Simulation summary

formula; method; remark; valence offset (film less substrate) [eV]; conduction offset (film less substrate) [eV]
cubic CdTe(110)/tetragonal CuInSe2(110) interface; r2SCAN+rVV10 with HSE06 band edges; -; -0.303; 0.247
P2/c ScTaO4(010) on P63mc GaN(10-10); r2SCAN+rVV10 with HSE06 band edges; -; -2.09; 0.503
monoclinic Bi2In4S9(100)/cubic ZnS(110) interface; r2SCAN+rVV10 with HSE06 band edges; -; -1.25; -2.35
tetragonal PrSF(001)/cubic SrN2O6(100) interface; r2SCAN+rVV10 with HSE06 band edges; 4f levels left out; 2.49; -1.21
tetragonal LaOBr(001)/tetragonal InGaP2(100) [zincblende (110)] interface; r2SCAN+rVV10 with HSE06 band edges; -; -2.52; 0.729
triclinic HfZrO4(001) [baddeleyite (001)]/orthorhombic GeAsSe(001) interface; r2SCAN+rVV10 with HSE06 band edges; -; -1.55; 1.54
cubic Cu3TaS4(110)/cubic ThO2(110) interface; r2SCAN+rVV10 with HSE06 band edges; -; 1.47; -1.71
P-3m1 SrMg2Sb2(0001) on F-43m InP(110); r2SCAN+rVV10 with HSE06 band edges; -; 0.538; 0.450